Simulation summary

Ba2Ag6In [P-3m1], (10-10) surface, 10.9 Å film | MACE-MPA-0 (machine-learned potential) | surface energy: 0.44 J m⁻²
CaAgAsO4 [I-4], (100) surface, 13.9 Å film | DFT (PBEsol) | surface energy: 0.48 J m⁻²
Au₂SnBi₂ [P2₁/m], (010) surface, 4.3 Å thick | r2SCAN meta-GGA | surface energy: 0.30 J m⁻²
Nb4B2SnAs [P-6m2], (11-20) surface, 5.0 Å film | r2SCAN meta-GGA | surface energy: 2.49 J m⁻²
ScNi₃Ga₂ [P6₃/mmc], (10-10) surface, 3.5 Å thick | MACE-MPA-0 (machine-learned potential) | surface energy: 1.60 J m⁻²
CoNiGe [Pmc2₁], (110) surface, 10.0 Å thick | r²SCAN+rVV10 (remark: doubtful: it includes the strain energy of another functional's geometry) | surface energy: 1.89 J m⁻²
LaFe [R-3m], (11-20) surface, 5.9 Å thick | HSE06 hybrid DFT (remark: doubtful: it includes the strain energy of another functional's geometry) | surface energy: 0.86 J m⁻²
ZrTi₄Ir [C2/m], (100) surface, 4.0 Å thick | PET-OMat-S (machine-learned potential) | surface energy: 2.02 J m⁻²
Zr5AlPb2 [I4/mcm], (101) surface, 4.9 Å film | HSEsol (remark: doubtful: it includes the strain energy of another functional's geometry) | surface energy: 1.69 J m⁻²
Ca₅Ag₄Zn [P4/mmm], (110) surface, 10.3 Å thick | optB88-vdW (remark: doubtful: it includes the strain energy of another functional's geometry) | surface energy: 0.75 J m⁻²
V7Ru5 [Cmmm], (010) surface, 6.3 Å film | HISS (remark: doubtful: it includes the strain energy of another functional's geometry) | surface energy: 2.87 J m⁻²
Ti₂N [P-31m], (10-11) surface, 6.5 Å thick | r²SCAN+D3(BJ) | surface energy: 2.86 J m⁻²
Mg5Zn [R32], (10-10) surface, 9.2 Å film | HSE06 hybrid DFT (remark: doubtful: it includes the strain energy of another functional's geometry) | surface energy: 0.75 J m⁻²
Au₂GaTe₃ [Cc], (010) surface, 6.6 Å thick | WC (remark: doubtful: it includes the strain energy of another functional's geometry) | surface energy: 0.38 J m⁻²
Pd₃Ni₄ [R3m], (11-20) surface, 6.6 Å thick | r2SCAN meta-GGA | surface energy: 1.88 J m⁻²
MgZn2Se3 [I-4m2], (100) surface, 8.1 Å film | vdW-DF3-opt1 (remark: doubtful: it includes the strain energy of another functional's geometry) | surface energy: 0.52 J m⁻²